Computed values

| compound | space group | system | functional | remark | ionization energy [eV] |
|---|---|---|---|---|---|
| RaS2 | C2/c, #15 | (010)-oriented surface, 4.8 Å thick layer | r2SCAN | - | 5.24 |
| RbScS2 | R-3m | (11-20) surface, 7.6 Å film | LDA | - | 4.75 |
| Cd3Hg2S3Se2 | C2, #5 | (100)-oriented surface, 14.1 Å thick layer | r2SCAN | - | 6.07 |
| Zn3S2Te | P3m1, #156 | (11-20)-oriented surface, 5.9 Å thick layer | optB88-vdW | - | 5.80 |
| Cs3IrH6 | Fm-3m, #225 | (110)-oriented surface, 6.3 Å thick layer | r2SCAN | - | 2.78 |
| ScBiO3 | P21/c, #14 | (001)-oriented surface, 7.5 Å thick layer | HISS | - | 6.88 |
| Pb2CdSnSe4 | R3m, #160 | (11-20)-oriented surface, 4.2 Å thick layer | LDA | - | 5.13 |
| Ag2MnCr2S6 | C2/m, #12 | (010)-oriented surface, 10.2 Å thick layer | WC | - | 4.89 |
| AuAlS2 | P42/m, #84 | (101)-oriented surface, 8.3 Å thick layer | PBEsol | - | 6.24 |
| Ga2BP3 | P3m1 | (11-20) surface, 3.6 Å film | PBEsol | - | 5.71 |
| Mg2SeI2 | R-3m | sheet, 1 layer | rMS-RPBEl | - | 6.15 |
| YWN3 | C2/m | (010) surface, 5.3 Å film | r2SCAN+SOC | - | 5.12 |
| SrWGaO5 | C2/c, #15 | (010)-oriented surface, 9.1 Å thick layer | HISS | - | 6.40 |
| InRhBr6 | C2 | sheet, 1 layer | vdW-DF-cx | - | 6.51 |
| CdSnGe2O6 | C2/c, #15 | (001)-oriented surface, 7.9 Å thick layer | HISS | - | 6.11 |
| Sb2S3 | - | sheet | PBEsol | - | 5.37 |
| MgZnTe2 | I-42d, #122 | (110)-oriented surface, 11.1 Å thick layer | PBEsol | - | 5.49 |
| In4GaP4As | Imm2 | (100) surface, 8.2 Å film | HSE06 | - | 5.50 |
| Hg3S2Se | P3m1, #156 | (11-20)-oriented surface, 8.4 Å thick layer | LDA | doubtful: the cells may differ in a second way, such as a distortion that only some of them made, so their differences needn't come from the stated change | 5.69 |
| zircon-type ScVO4 | I41/amd | (110) surface, 9.6 Å film | BLYP | - | 7.34 |
| CaZrO3 | Cmcm | (010) surface, 5.2 Å film | TASK | - | 2.92 |
| Cs2SrZn2S4 | C2/m, #12 | (010)-oriented surface, 8.1 Å thick layer | HISS | - | 5.10 |
| K2MnHgCl6 | P-1, #2 | (110)-oriented surface, 10.8 Å thick layer | HISS | not the ground state | 7.75 |
| AgPbSeF | P4/nmm, #129 | (101)-oriented surface, 11.2 Å thick layer | r2SCAN | - | 5.18 |
| LiSeAsS | Cm, #8 | (010)-oriented surface, 10.6 Å thick layer | HSE06 | - | 5.53 |
| ZrSn2S5Se | Cm | sheet, 1 layer | HISS | - | 7.18 |
| BaZrN2 | - | (100) film, about 10 Å thick, with Pb for the outermost Ba | HSE06 | - | 4.54 |
| ReTe2 | P-1, #2 | sheet, 1 monolayer | r2SCAN+D3(BJ) | - | 4.77 |
| Ag2O3 | Fdd2 | (110) surface, 16.2 Å film | r2SCAN+D4 | - | 6.34 |
| Bi4SeTe5 | C2/m, #12 | (010)-oriented surface, 4.3 Å thick layer | LDA | - | 5.02 |
| CsLiSeO4 | F-43m | (110) surface, 14.4 Å film | r2SCAN+rVV10 | - | 6.92 |
| Mg2Zn3S2Te3 | R3m, #160 | (11-20)-oriented surface, 8.4 Å thick layer | r2SCAN | - | 5.82 |